At the optB88-vdW level, Hf4SSe7 in P3m1 shows a CBM effective mass of 0.49 m_e. According to GGA-PBEsol, Sc3SbGa4O12 in P2 has an ε∞ (isotropic average) of 4.692 and an isotropically averaged refractive index n(λ → ∞) of 2.166.